Crystal	Symmetry	Case	Functional	Remark	Result	measured
rock-salt BaO	Fm-3m	-	DD-RSH-CAM	-	computed maximum gap around the Fermi energy 4.585 eV; computed E$_{gap}$ (HOMO-LUMO) 4.585 eV	band gap = 4.0 eV (rocksalt)
Rb2AgVSe4	Fddd	W substituting for V, 1 in 4	HSE	doubtful	computed maximum gap around the Fermi energy 1.429 eV	-